Simulation summary

Zr2Si (zirconium silicide) in I4/mcm, +2.4% axial strain in the [110] direction; CHGNet 0.3.0 (machine-learned potential); ΔE vs. the undeformed cell: 2.892 meV atom⁻¹; uniaxial normal stress (compression negative): 1.976 GPa
Sr2Ta2O7 (strontium tantalum oxide) in Cmc21, (001) biaxial strain, ε_∥ = +3%, ε_⊥ = 0; SevenNet-l3i5 (machine-learned potential) (remark: doubtful); ΔE vs. the undeformed cell: 25.40 meV atom⁻¹; avg. in-plane stress (+ = tension): 8.861 GPa
Ni-Cu-Zn compound NiCu6Zn in P4/mmm, ε_biax = +1.5% in the (001) plane; SevenNet-0 (machine-learned potential); ΔE vs. the undeformed cell: 1.569 meV atom⁻¹; avg. in-plane stress (+ = tension): 1.320 GPa
B1 TiC, -1% axial strain in the [110] direction; PET-OMAD-S (machine-learned potential); ΔE vs. the undeformed cell: 1.184 meV atom⁻¹; uniaxial normal stress (compression negative): -3.775 GPa